Crystal; Symmetry; System; Functional; Result
La14Ti12O45; P1; (101) surface; DFT (r2SCAN); surface energy γ 1.12 J m-2
rhombohedral ZrTiRu2Rh2Al2; No. 166; -; DFT (r2SCAN); "phonon mean-free-path at a normalised accumulated thermal conductivity of 0.5 at 300 K (Peierls–Boltzmann equation, r²SCAN) 52.2 nm; proportion of heat-carrying phonon scattering due to four-phonon interactions in an r2SCAN BTE calculation at 300 K 3.0 %"
rhombohedral NaGaAlSnAs3; No. 160; -; DFT (r2SCAN); formation enthalpy -0.46 eV/atom
orthorhombic zirconium(IV) nitride; -; -; hybrid DFT (HSE06); "ion-clamped dielectric constant 8.68; frequency of the lowest Γ-point optical mode 63 cm-1; top of the phonon spectrum at Γ with the LO–TO correction applied 796 cm-1"
TiP2O6S; Fdd2; -; r2SCAN+rVV10; net spin moment 0.00 μB per atom
(11-20)-oriented rhombohedral ZnAlSbTe surface; No. 160; -; r2SCAN+rVV10; ionization potential 5.23 eV
monoclinic Hf4Ta5C6; No. 8; -; DFT (PBEsol); formation enthalpy -0.80 eV/atom
rhombohedral ScTiN2; No. 166; spin-orbit: if heavy; phonons alone in r2SCAN, at 300 K; "r2SCAN electron-phonon resistivity at 300 K, SOC-corrected where applicable 14.99 uOhm cm; electronic mean free path ℓ at T = 300 K from r²SCAN, with any spin–orbit coupling correction included 6.9 nm"